- the gas-phase reaction GaH2(OSiMe3) → GaH + SiMe3(OH): transition-state theory on r²SCAN-D4//PBE0-D3(BJ) (remark: not checked against measurements) log10 of the first-order rate coefficient at the high-pressure limit, in s⁻¹, at 200 °C -10.9, log10 of the first-order rate coefficient at the high-pressure limit, in s⁻¹, at 300 °C -6.6, log10 of the first-order rate coefficient at the high-pressure limit, in s⁻¹, at 400 °C -3.5
- isolated neutral Ca–Ba diatomic system, lowest electronic state found, relative to the separate atoms: scalar-relativistic r²SCAN (remark: not checked against measurements) interatomic potential at 1.3 Å 63.22 eV, interatomic potential at 1.4 Å 45.35 eV, interatomic potential at 1.5 Å 32.66 eV, interatomic potential at 1.6 Å 23.64 eV, interatomic potential at 1.8 Å 12.26 eV, interatomic potential at 2 Å 6.222 eV
- the aqueous oxidation of the Si-Si bond of SiH2(OH)-Si(SiH3)(GeH3)2 (a cluster model of SiGe) by H2O2, 3 further explicit waters, etchant at 1 mol/L, multistep oxidation: ωB97M-V/SMD//B3LYP-D4 (remark: this method missed its lab check; in ωB97M-V/SMD it lies below a neighboring minimum, so is no barrier from that side) Gibbs free energy of the first transition state (Si-O bond formation and 2 H transfers) relative to the separated reactants at 25 °C 76.0 kJ/mol, Gibbs free energy of TS2 (2 H transfers) relative to the separated reactants at 25 °C 74.0 kJ/mol
- an extra Be atom in amorphous Al2O3, mean over cells' lowest sites: DFT (r2SCAN) (remark: not checked against measurements; a learned potential made the glass; a charge between them is left out, as it didn't stay on the guest) (+2/0) transition level above the valence band 3.57 eV
- OH adsorbed on Si(111)-(1×1)-Cl with monolayer Cl termination of the top Si atoms, coverage 0.87 per nm², intact: r²SCAN+rVV10 (remark: not checked against measurements) binding energy to the surface (negative if bound) -1.93 eV
- Fe (space group Im$\bar{3}$m, #229), N$_{i}$ diffusion, ferromagnetic, at the highest saddle for diffusion in three dimensions, N next to 4 Fe: RPBE lower vibrational energy ħω of N perpendicular to the migration path (host atoms fixed) 78 meV, vibrational quantum of N for the higher of two modes orthogonal to the reaction coordinate (rigid host) 78 meV
- TaN (space group P$\bar{6}$2m, #189), H$_{i}$ diffusion, no tunneling, in the slowest direction, within the (001) plane: r²SCAN + harmonic transition-state theory (remark: not checked against measurements) base-10 logarithm of the diffusivity D (m²/s) at 100 °C -48.4, base-10 logarithm of the diffusivity D (m²/s) at 400 °C -29.5, base-10 logarithm of the diffusivity D (m²/s) at 800 °C -20.7, effective activation energy of diffusivity, −k$_{B}$ d(ln D)/d(1/T), at 400 °C 3.15 eV, log₁₀[D₀/(m² s⁻¹)] at 400 °C -5.9
- a shorted capacitor of wurtzite Al0.67Sc0.33N (0001) between N-ended ZrN(111) electrodes, 8 cation planes thick, ordered alloy with zigzag chains of the rarer cation, rock-salt ZrN strained to fit the film, abrupt single-domain model: TASK on r²SCAN+rVV10 geometries (remark: the same calculation in HSE06 missed its lab check; an electrode reconstructed) n-type Schottky barrier with polarisation pointing away from the interface 2.45 eV, electron barrier height for polarization directed toward the interface 1.59 eV, hole Schottky barrier height with polarization pointing away from the interface 1.32 eV, hole SBH at the interface on the head side of the polarization vector 2.18 eV
- an extra W atom in amorphous WSi2, relaxed from the largest voids, mean over sites: DFT (r2SCAN) (remark: a learned potential made the glass) Q$_{B}$(W), relaxed site 0.21 e, V$_{B}$(W), relaxed site 15.8 Å³, μ(W) at the equilibrium site 0.0 μB, distance from W to its nearest neighbor at rest 2.43 Å
- polar tetragonal (P4mm) KNbO$_{3}$(001) slab between the (001) faces of two short-circuited silver electrodes, 16 cation planes thick, ending in NbO2 below and KO above, fcc Ag strained to fit the film, abrupt single-domain model, polarized toward the top interface, reached by spontaneous reversal from the opposite polarity: RPBE on r²SCAN+rVV10 geometries (remark: the same calculation in HSE06 missed its lab check; sensitive to the k-mesh; carriers spilled into the film in r2SCAN+rVV10, so barriers and fields reflect a pinned band edge, not the interface) n-type Schottky barrier with polarisation pointing away from the interface -0.58 eV, electron barrier height for polarization directed toward the interface 0.51 eV, hole Schottky barrier height with polarization pointing away from the interface 2.23 eV, hole SBH at the interface on the head side of the polarization vector 1.14 eV
- one silver atom on an unsupported 1T-ZrS$_{2}$ monolayer with two sulfur vacancies, one on each side, at the closest possible distance: RPBE on r²SCAN+rVV10 geometries (remark: not checked against measurements; the empty opening is metastable) trans-sheet penetration energy barrier measured from the as-landed position 1.55 eV
- oxygen interstitial defect in amorphous In-Ga-Zn oxide of metal composition In:Ga:Zn = 1:4:1, at a site where it rests at charge 0 as a peroxide ion, with O bonded to Ga at 1.91 Å, Zn at 1.94 Å, and O bonded to Ga at 1.86 Å, In at 2.26 Å: DD-PBE0 (remark: a learned potential made the glass; not checked against measurements, and a related check on crystals missed; a single hole may be bound too weakly; one site in one model) (−1/−2) double acceptor level below the conduction band 2.26 eV, (−1/−2) double acceptor level above the valence band 1.87 eV
- perovskite phase of CaZrO$_{3}$, (110) film at 0% biaxial strain, space group P-1: DFT (PBEsol) (remark: not checked against measurements) deformation energy vs. the unstressed lattice 10.0 meV per formula unit, mean in-plane stress (positive for tension) -0.3 GPa
- bare a-InGaZnO$_{4}$ surface, Zn atom (bonded to 2 C, and to O and Zn of the surface) of intact adsorbed ZnMe2, coverage 0.86 per nm²: PBEsol ΔSCF on r²SCAN+rVV10 geometries (remark: its lab check passed, but had no case like this; one small patch, and a learned potential made the glass; at best metastable, as a reacted form is lower) Zn 2p3/2 core-level shift with respect to the substrate line 0.92 eV
- otherwise H-covered Ge(001)-2×1, reaction H2O(g) → OH* + H* (dissociative adsorption) at the two atoms of one dimer (bare Ge and bare Ge), 2.56 nm² cell: RPBE//r²SCAN+rVV10 (remark: not checked against measurements) adsorption energy before reaction (negative if bound) -0.21 eV, energy of reaction, from isolated reactants to product -0.77 eV
- Mo3Al (space group Pm-3n), free-standing 0.93 nm thick (100) film, 7 atomic layers, both faces Al/Mo-terminated, 300 K, current along the more conductive in-plane <100> axis: RPBE on rescaled r²SCAN geometries (remark: not checked against measurements) ballistic conductance per unit width at E − E$_{F}$ = -0.2 eV 7.48 G₀/nm, ballistic conductance per unit width at E − E$_{F}$ = -0.1 eV 7.81 G₀/nm, ballistic conductance per unit width at E − E$_{F}$ = +0.1 eV 6.69 G₀/nm, ballistic conductance per unit width at E − E$_{F}$ = +0.2 eV 7.43 G₀/nm
- amorphous InGaO_x (In/Ga = 1/1), O atom (bonded to 4 In; 3.39 Å from the defect) at an O vacancy (charge +2; the missing O was bonded to 2 In and 1 Ga; nearest metals In at 2.1 Å, Ga at 2.5 Å, In at 2.6 Å, In at 3.2 Å and In at 3.3 Å): DFT (r2SCAN) (remark: such values missed their lab check; a learned potential made the glass; includes a lasting rearrangement of the glass) ¹⁷O quadrupolar coupling constant C_Q 2.28 MHz, quadrupole asymmetry parameter η 0.37
- HfZrO4 (space group Pc), Al on Hf's site, polar orthorhombic phase, Hf and Zr in alternate (001) planes, charge +1, spin 1, about C1 symmetry, nucleus: O with 2 Hf at 2.09 to 2.19 Å, 1 Zr at 2.23 Å and 1 O at 2.26 Å, 4.97 Å from the atom with the most spin: hybrid DFT (HSE06) (remark: a lower, rearranged state exists) p-orbital spin population in the atom's PAW sphere 0.302 electrons
- α-GaN, H at an interstitial site, in its lowest form at each charge: hybrid DFT (HSE06) (remark: not checked against measurements) charge-state +1 relaxation volume, Fermi level pinned to the valence band edge 7.0 Å³, relaxation volume in charge state +1 with the Fermi level at the conduction band minimum 13.1 Å³, ∂E^f/∂ε$_{biax}$, (001) plane, tensile ε > 0, q = +1, E$_{F}$ = VBM -114 meV/%, slope of defect formation energy vs. tensile strain, uniaxial stress along [100], charge +1, Fermi level at the valence band edge -39 meV/%
- a-In–Ga–Zn–O with cation ratio In:Ga:Zn = 3:1:2, O atom (bonded to 2 In and 1 Ga; 3.08 Å from the defect) at an O vacancy (charge +2; the missing O was bonded to 4 In; nearest metals In at 2.0 Å, In at 2.3 Å, In at 2.4 Å, In at 2.4 Å and Ga at 3.3 Å): LAK on r²SCAN geometries (remark: such values missed their lab check; a learned potential made the glass; includes a lasting rearrangement of the glass) ¹⁷O quadrupolar coupling constant C_Q 4.14 MHz
- a-In–Ga–Zn–O with cation ratio In:Ga:Zn = 2:1:1, O atom (bonded to 2 In, 1 Ga and 1 Zn; 3.27 Å from the defect) at an O vacancy (charge 0; the missing O was bonded to 2 In, 1 Ga and 1 Zn; nearest metals Zn at 1.4 Å, In at 2.3 Å, In at 2.4 Å, Ga at 2.4 Å and Zn at 3.5 Å): DFT (r2SCAN) (remark: not checked against measurements; a learned potential made the glass; it may ionize in a larger cell; with the core hole its sign may differ) initial-state contribution to the O 1s binding energy shift from the average over O atoms in the defect-free film 0.42 eV, ΔE$_{B}$(O 1s, initial state) with respect to the same site in the defect-free cell 0.18 eV
- Si$_{3}$N$_{4}$ (space group P6$_{3}$/m, #176), β-Si3N4-type structure, in uniaxial strain normal to (0001), lateral lattice held: DFT (r2SCAN) (remark: not checked against measurements) ideal strength with lateral strains fixed at zero (first peak in true stress) 63.2 GPa, engineering tensile strain at peak stress 27 %, ideal strength normalized by the longitudinal modulus 0.110
- a-HfO$_{2}$ (6.7 OH/nm²), reaction O-H* + Hf(MeCp)2Me2 → O-Hf(MeCp)2Me* + CH4 (Hf(MeCp)2Me2 = dimethylbis(methylcyclopentadienyl)hafnium) at a full inhibitor layer of bis(dimethylamino)dimethylsilane (bound by SiMe2(NMe2)2 + H* → SiC4H12N* + C2H7N; 1.7 per nm²), 1.19 nm² cell, gas at 10 Pa: transition-state theory on HSE06-D3(BJ)//r²SCAN+rVV10 (remark: not checked against measurements; crowded by its periodic images; one patch of a glass that a learned potential made; with estimated vibrations) log10 of the net rate per site in s⁻¹ at 150 °C, ignoring competing reactions -14.9, log10 of the net rate per site in s⁻¹ at 250 °C, ignoring competing reactions -12.7, log10 of the net rate per site in s⁻¹ at 350 °C, ignoring competing reactions -11.1
- surface reaction CH$_{3}$C(C)C(C)CH$_{2}$* + O* ⟶ CH$_{2}$C(C)C(C)CH$_{2}$* + OH* on the Ru(0001) slab: RPBE//rev-vdW-DF2 (remark: not checked against measurements) energy of reaction with all species adsorbed separately 0.90 eV
- Dy-substituted wurtzite GaN (4.17% cation-site substitution), stress-free, one quasi-random Ga46Dy2N48 cell, single domain: DFT-LDA (remark: not checked against measurements) piezoelectric stress constant e33 0.91 C/m2, piezoelectric stress constant e31 -0.48 C/m2, piezoelectric stress constant e15 -0.33 C/m2, effective e$_{31}$ of a clamped film -0.74 C/m2
- gaseous Mg(OMe)2, name: dimethoxomagnesium: binary-encounter-Bethe (BEB) theory on Hartree-Fock orbitals with an ωB97M-V threshold (remark: not checked against measurements) total ionization cross section at an incident electron energy of 10 eV 0.0995 Å², total ionization cross section at an incident electron energy of 12 eV 0.704 Å², total ionization cross section at an incident electron energy of 15 eV 1.81 Å², total ionization cross section at an incident electron energy of 20 eV 4.19 Å², total ionization cross section at an incident electron energy of 30 eV 7.80 Å², total ionization cross section at an incident electron energy of 50 eV 10.9 Å²
- the gas-phase reaction HfCp2Cl2 + H2O → HfCp2Cl(OH) + HCl: transition-state theory on PBE0-D3(BJ) (remark: not checked against measurements; the saddle lies below the separated products; the barrier from the reactants' complex may be much higher) log10 of the rate per molecule in s⁻¹ at a co-reactant partial pressure of 100 Pa and 200 °C -1.0, log10 of the rate per molecule in s⁻¹ at a co-reactant partial pressure of 100 Pa and 300 °C -0.5, log10 of the rate per molecule in s⁻¹ at a co-reactant partial pressure of 100 Pa and 400 °C -0.1
- the gas-phase reaction SnH3(NEt2) → SnH4 + EtN=CHMe: transition-state theory on CCSD(T)//PBE0-D3(BJ) (remark: not checked against measurements) log10 of the first-order rate coefficient at the high-pressure limit, in s⁻¹, at 200 °C -15.0, log10 of the first-order rate coefficient at the high-pressure limit, in s⁻¹, at 300 °C -10.0, log10 of the first-order rate coefficient at the high-pressure limit, in s⁻¹, at 400 °C -6.5
- electron-impact dissociative attachment of NbCl$_{3}$ gas forming NbCl$_{2}$ and Cl⁻: PBE0-D3(BJ)//ωB97X-D3(BJ) (remark: not checked against measurements) 0 K thermochemical threshold energy 0.77 eV
- gaseous PH2⁺, cation of: phosphorus dihydride: ωB97M-V//ωB97X-D3(BJ) spin multiplicity of the ground state 1
- Si$_{0.5}$Ge$_{0.5}$(100)(2×1) with one H per dimer atom, etch step (*Ge)(*GeH)(*Si)SiH + HCl(g) → (*Ge)(*GeH)(*Si)SiCl + H2(g) (HCl replacing H), at a site where one Si atom starts bonded to H at 1.49, Si at 2.36, Ge at 2.40, Ge at 2.45 Å, 1.22 nm² cell: RPBE//r²SCAN+rVV10 (remark: not checked against measurements; one random arrangement of the alloy) adsorption energy before reaction (negative if bound) 0.16 eV, ΔE$_{r}$ from isolated reactants to desorbed products -0.67 eV, energy change from the separated reactants to the products as adsorbed, desorption not included -0.64 eV, energy of the desorbed gaseous product relative to its adsorbed state -0.03 eV
- isolated neutral Al–Cu diatomic system, lowest electronic state found, spin-unrestricted: scalar-relativistic r²SCAN number of excess majority-spin electrons at a distance of 0.5 Å 2, number of excess majority-spin electrons at a distance of 0.6 Å 2, number of excess majority-spin electrons at a distance of 0.7 Å 4, number of excess majority-spin electrons at a distance of 0.9 Å 2, number of excess majority-spin electrons at a distance of 1 Å 2, number of excess majority-spin electrons at a distance of 1.1 Å 2